Simulation summary

r2SCAN+rVV10 predicts that Ca2MnBr6 in No. 148 has a ΔEf of -2.14 eV/atom.
DFT-PBEsol predicts that Na2HfCl4Br2 in No. 12 has a ΔEf of -1.76 eV/atom.
hybrid DFT (HSE06) gives Zr4Ag3Pd5Sn4 in No. 215 (remark: doubtful: it includes the strain energy of another functional's geometry) a ΔEf of -0.63 eV/atom.
hybrid DFT (HSE06) predicts that Ti2Zr2O in No. 123 (remark: doubtful: it includes the strain energy of another functional's geometry) has a ΔEf of -1.13 eV/atom.
LAK gives V3Cr3Ge2 in Pmm2 (remark: doubtful: it includes the strain energy of another functional's geometry) a ΔEf of -0.04 eV/atom.
DFT (r2SCAN) predicts that MgCo2Pb in No. 123 has a ΔEf of 0.40 eV/atom.
DFT (r2SCAN) gives Eu2Pt in No. 225 a ΔEf of -0.87 eV/atom.
hybrid DFT (HSE06) predicts that LaCdIn5 in No. 123 has a ΔEf of -0.30 eV/atom.